We ran LAK on r2SCAN geometries on an O atom (bonded to 2 In and 1 Ga; 3.15 Å from the defect) at interstitial H (charge -1; as a hydroxyl; nearest metals In at 2.4 Å, In at 2.7 Å, In at 2.8 Å, Ga at 2.9 Å and In at 3.4 Å) in amorphous multicomponent oxide with In, Ga and Zn cations in a mole ratio of 10:1:1 (remark: such values missed their lab check; a learned potential made the glass; the structure isn't a minimum in HSE06; it may ionize in a larger cell; metals trap two of the electrons, and in HSE06 such forms are almost never as stable as charge +1; includes a lasting rearrangement of the glass) and found that its quadrupole coupling C_Q of ¹⁷O is 5.09 MHz.